Simulation summary

AgAlSnSe4 in Imma by LDA -> computed E_g 0.00 eV; vs measured: AgAlSnSe4 (tetragonal): band gap = 1.85 eV
RuPdPtO6 in P312 by r2SCAN+rVV10 -> formation energy -0.65 eV/atom
Fr2RbGaF6 in Fm-3m by HSE06 -> computed largest gap near E_F 8.037 eV, computed occupied-unoccupied gap 8.037 eV
Hf2PdSi2(1 0 0) in Immm, 7.6 Å thick film by r²SCAN -> computed E_g 0.00 eV